r²SCAN run on InGaPAs (P3m1, #156), (112̄0) surface, 8.1 Å film finished: conduction band minimum below the vacuum level = 3.72 eV
WC run on BaGe₅ (Imma, #74) finished: density of states within about 0.4 eV of the Fermi energy = 0.272 states/eV per atom
GGA-PBE run on In3Al3P3Sb2As (Pmm2) finished: atomic volume = 26.7 Å3/atom
r²SCAN run on ordered Mg₀.₂₅Cd₀.₇₅O (P3m1, #156) finished: electron band mass = 0.14 m₀
PBEsol+D3 run on ordered In₀.₁₂₅Ga₀.₈₇₅As (P1, #1), neutral Va_Ga (site 7 of 7), 32-atom cell (remark: doubtful) finished: total magnetic moment per cell = 0.094 μ_B, maximum spin magnetic moment on a single atom = 0.018 μ_B
rev-vdW-DF2 run on In (I4/mmm), (100) surface, 10.1 Å film finished: E_vac − EF = 3.90 eV; vs measured: In (I4/mmm): work function 4.09 eV (polycrystal, photoelectric effect)
revTPSS run on HfTeH₂ (P4/mmm, #123) finished: density of states within about 0.4 eV of the Fermi energy = 0.347 states/eV per atom
GGA-PBE run on PdAu (R3̄m, #166) finished: length of lattice vector a = 2.875 Å, lattice parameter c = 13.92 Å
GGA-PBEsol run on HfS₃, As_S (4-fold site) in a sheet, 16.7% As finished: length of lattice vector a = 3.506 Å, b-axis length = 5.156 Å, height difference Δz between the highest and lowest atoms = 6.042 Å, average of the 4 shortest interatomic distances from the doping site = 2.736 Å, relative change in area per atom = 0.680 %
r2SCAN+rVV10 run on InAs (P3m1, #156), Fe_In, 1 in 18 finished: computed gap between the highest occupied and lowest unoccupied levels = 0.174 eV
r2SCAN+rVV10 run on Mg2HgZnO4 (Amm2), neutral Mg vacancy, 32-atom cell, from the pure elements (remark: doubtful: it includes the strain energy of another functional's geometry) finished: E_form = 8.23 eV
GGA-PBEsol run on La₂Ni₃PdZn₃Ge₃ (P3m1, #156) finished: calculated density = 8.154 g/cm3, mean nearest-neighbour (NN) spacing = 2.597 Å, length of lattice vector a = 5.315 Å, lattice parameter c = 8.109 Å, avg. distance from Pd to its 6 NNs = 2.598 Å, avg. distance from Ni to its 6 NNs = 2.524 Å
SevenNet-0 (machine-learned potential) run on Sb₂SeTe₂ (R3m, #160) (remark: doubtful: it includes the strain energy of another functional's geometry) finished: E_form = -0.18 eV atom⁻¹
DFT-LDA run on ordered GaTe₀.₅Se₀.₅ (R3m, #160), Cl_Se, under -1.2% of biaxial strain in the (0001) plane (on the ordered crystal's own axes), 1 in 7 (remark: doubtful: it includes the strain energy of another functional's geometry) finished: substitution energy E_sub = 0.40 eV
rev-vdW-DF2 run on orthorhombic GeSe finished: E_form = -0.26 eV atom⁻¹; vs measured: formation enthalpy -50.3 kJ/mol, or -0.26066 eV/atom (298.15 K)
r²SCAN run on B27 TiSi, (010) surface, 3.6 Å film finished: E_vac − EF = 4.33 eV
GGA-PBEsol run on ordered In₀.₇₅Ga₀.₂₅Sb (P4̄3m, #215), Hf_Ga, 1 in 4 finished: length of lattice vector a = 6.452 Å, average of the 4 shortest interatomic distances from the doping site = 2.786 Å, change in average atomic volume = 1.483 %
SevenNet-l3i5 (machine-learned potential) run on InAl2N3 (P3m1), Ge substituting for Al (site 1 of 4), 1 in 12 finished: substitution energy E_sub = 2.42 eV
GGA-PBE run on MnP-type NiSi (Pnma, #62), (001) surface, 8.4 Å film finished: density of states within about 0.2 eV of the Fermi energy = 0.471 states/eV per atom
optB88-vdW run on InSbTe3 (R3m), sheet, 2 layers (remark: doubtful) finished: conduction band minimum below the vacuum level = 3.80 eV
PBE0@PBE run on W₂MoS₃Se₃ (Cm, #8), 2D slab, 1 layer (remark: doubtful) finished: conduction band minimum below the vacuum level = 3.17 eV
r²SCAN run on CdZnSn₂O₆ (R3, #146), neutral Va_O (4-fold site), 40-atom cell finished: computed maximum bandgap in the neighbourhood of the Fermi energy = 1.612 eV, computed gap between the highest occupied and lowest unoccupied levels = 1.612 eV
PET-OMAD-S (machine-learned potential) run on ordered Ta₀.₅Nb₀.₅N (P6̄m2, #187), (112̄0) surface, 7.4 Å film finished: surface formation energy = 2.95 J/m²
GGA-PBE run on Rb₂PtC₂ (P3̄m1, #164), (112̄0) surface, 5.5 Å film finished: conduction band minimum below the vacuum level = 0.67 eV